Simulation summary

- MoCl₄* on NH-precovered Mo(110), 7.1 NH nm⁻², slab area 1.12 × 10⁻¹⁴ cm² per cell: r²SCAN+rVV10//rev-vdW-DF2 (remark: the same calculation in rev-vdW-DF2 missed its lab check on clean surfaces; the layer rearranges into a higher form than its reference, and a lower one may exist; it may split as it lands; an adsorbed state may be short-lived; the layer has a lower arrangement that the search missed; the search may have missed a lower arrangement of the layer) change in adsorption energy from the clean surface (positive if weaker) 0.87 eV
- COH(ads) → CO(ads) + H(ads) on Si-terminated IrSi(011) (axes b < a < c): optB88-vdW//rev-vdW-DF2 (remark: not checked against measurements) reaction energy (each species adsorbed separately) -0.99 eV
- monoclinic HfO₂, sulfur substitutional on oxygen (S(O)), charge +2, on the O site with 3 Hf at 2.04 to 2.14 Å, atom: O with 1 S at 1.72 Å and 3 Hf at 2.15 to 2.27 Å, 1.7 Å from the defect: HSE06 ΔSCF on r²SCAN geometries (remark: such values missed their lab check) core-level O 1s binding-energy shift (relative to the same site in the perfect crystal) 2.63 eV, core-level O 1s binding-energy shift (relative to the mean over O's sites in the perfect crystal) 2.37 eV
- zinc-blende AlAs (space group F-43m), In on Al's site, neutral, 1e20 defects/cm³: PBEsol (partly with r²SCAN force constants) + T-matrix and Boltzmann transport (remark: the same calculation in r2SCAN missed its lab check) mean phonon-defect scattering rate from the mass change alone (0.5 THz) 0.029 ns⁻¹, mean phonon-defect scattering rate from the mass change alone (1 THz) 0.68 ns⁻¹, mean phonon-defect scattering rate from the mass change alone (1.5 THz) 8.0 ns⁻¹, mean phonon-defect scattering rate from the mass change alone (2 THz) 73 ns⁻¹, mean phonon-defect scattering rate from the mass change alone (3 THz) 27 ns⁻¹, mean phonon-defect scattering rate from the mass change alone (4 THz) 23 ns⁻¹
- amorphous indium-gallium oxide (3:1 In:Ga), In atom (bonded to 5 O and 1 H; to 6 O without the defect; 2.16 Å from the defect) at an O vacancy holding one H (charge +1; as H on metal; the missing O was bonded to 4 In; nearest metals In at 2.0 Å, In at 2.4 Å, In at 2.5 Å, In at 2.6 Å and In at 3.2 Å): LAK on r²SCAN geometries (remark: such values missed their lab check, which had only other elements; a learned potential made the glass) quadrupole coupling C_Q of ¹¹⁵In 169 MHz
- TiN(100) (clean surface), reaction SiMe3(NMe2) → C5H14NSi* + H* (by C-H scission, on the surface's metal atoms; SiMe3(NMe2) = (dimethylamino)trimethylsilane), 1.16 nm² of surface per supercell: r²SCAN+rVV10 Bader charge of the reacting Ti atom at the transition state 1.84 e, Bader charge of the reacting C atom at the transition state -1.10 e, Bader charge of the reacting H atom at the transition state -0.21 e
- Si, carbon–oxygen complex (Cᵢ–Oᵢ), charge +1, spin 1/2, about Cs symmetry, nucleus: Si with 1 C at 1.81 Å and 3 Si at 2.34 to 2.39 Å, 1.81 Å from the atom with the most spin: PBEsol on HSE06 geometries (remark: sensitive to the k-mesh; rough, as it's sensitive to the k-mesh; the isotropic part lacks core polarization) isotropic ²⁹Si hyperfine coupling a 8.63 MHz, axial ²⁹Si hyperfine coupling b (A∥ = a + 2b) -2.44 MHz
- surface dissociation step CH₃CHO* + * → CH₃CO* + H* on Al/Co-terminated CoAl(110): RPBE//rev-vdW-DF2 (remark: not checked against measurements) reaction energy (each species adsorbed separately) -0.59 eV
- cubic Cu (space group Fm3̄m), off-center substitutional O at the Cu site: r²SCAN + defect scattering theory residual resistivity in the dilute limit 7.74 μΩ cm per at.%
- cubic Ir (space group Fm3̄m), isotropic in-plane tensile strain, (110) orientation, out-of-plane lattice spacing optimized: r²SCAN biaxial modulus (at small strain) 809 GPa
- clean W(110), ordered monolayer of the phosphonic acid C10H6F17O3P (R-PO(OH)2 → RPO3H* + ½ H2, R = 1H,1H,2H,2H-perfluorodecyl), coverage 2.36 molecules nm⁻², 1 per surface cell: rev-vdW-DF2 (remark: not checked against measurements) reaction energy per molecule (from the uncoated surface and the gas, negative if favourable) -3.15 eV, reaction energy per area (from the uncoated surface and the gas, negative if favourable) -7.4 eV/nm², work function of the uncoated surface 5.05 eV
- AlN, gold at an interstitial site (Auᵢ): HSE distance from the Au atom to its nearest neighbour, N (charge +2) 1.97 Å, distance from the Au atom to its nearest neighbour, N (charge +1) 1.96 Å, distance from the Au atom to its nearest neighbour, N (charge -1) 2.11 Å